| crystal | system | functional | mean density of states in a window of roughly ±0.4 eV centred on EF [states/eV per atom] |
|---|---|---|---|
| HfSe2SnTe2 | free-standing 2D crystal | RPBE | 0.312 |